First-principles data

| formula | system | functional | remark | result |
|---|---|---|---|---|
| Al(CH3)3 adsorbed on Al-terminated RuAl(100) precovered with 6.5 CH3 per nm² | 1.07 nm² cell | r²SCAN+rVV10//rev-vdW-DF2 | the same calculation in rev-vdW-DF2 missed its lab check on clean surfaces | adsorption energy ΔE_ads (exothermic negative) -0.60 eV |
| alpha-Al2O3 | fluorine–hydrogen defect pair (F(O)–H(i)), charge -2, atom: O with 3 Al at 1.80 to 1.85 Å and 1 F at 2.29 Å, 2.3 Å from the defect | HSE06 ΔSCF on r²SCAN geometries | such values missed their lab check | O 1s binding energy shift with respect to the pristine bulk -1.65 eV |
| diffusion of the Mo self-interstitial along the coincidence interface of tetragonal MoSi2(110) with bcc Ta(110) | matched at 3:7 surface cells, rotated by 24.7°, Ta strained by 1.4% and -3.1% | RPBE | the same calculation in r2SCAN missed its lab check; an idealized interface; metastable, as the host can rebuild around the defect; the defect's lowest form includes an antisite, and might come apart | defect segregation energy with respect to bulk MoSi2 (negative = bound) -3.35 eV |
| amorphous WO3 with an OH density of 4.1 nm⁻², as a model of native W oxide | reaction [C4H9O3P]H* + MoCl5 → [C4H9O3P]MoCl4* + HCl at a full inhibitor layer of butylphosphonic acid (bound by BuPO3H2 + OH* → PC4H10O3* + H2O; 1.4 per nm²), less one molecule per cell,, lateral cell area: 1.46 nm² | optB88-vdW//r²SCAN+rVV10 | not checked against measurements; one patch of a glass that a learned potential made | reaction energy including product desorption, relative to the separated reactants -0.18 eV |
| Sn on the Al site at the (101)[010] symmetric tilt grain boundary of θ-CuAl2 | 4.34 at/nm² of solute | r2SCAN | a lower structure of the clean boundary exists | min. Sn-Cu interatomic distance, d_min 2.53 Å; min. Sn-Al interatomic distance, d_min 2.98 Å; Bader charge of the Sn solute -0.18 e; change in grain boundary normal expansion with respect to the clean boundary 0.25 Å |
| the reaction SiBr* + H* → HBr* + Si* on Si-terminated tetragonal MoSi2(112) | - | harmonic transition-state theory on rev-vdW-DF2 | this method missed its lab check on barriers | lg(k_rev/s⁻¹) at 300 °C, site-normalised, unit coverages 11.3 |
| amorphous InGaZnO4 of low density (5.24 g/cm³) | O atom (bonded to 2 Ga and 1 Zn at 1.88 to 2.00 Å), defect-free, quenched sample 3 | HSE06 on r²SCAN geometries | such values missed their lab check; a learned potential made the glass | ¹⁷O quadrupole coupling C_Q (eQV_zz/h) 5.44 MHz |
| CH3NH2 adsorbate on Mo(321) | - | detailed balance with unit sticking on r²SCAN+rVV10//rev-vdW-DF2 | the same calculation in rev-vdW-DF2 missed its lab check on binding energies | desorption rate constant at 200 °C, log10(k/s⁻¹) 1.2; desorption rate constant at 300 °C, log10(k/s⁻¹) 3.7; desorption rate constant at 400 °C, log10(k/s⁻¹) 5.5 |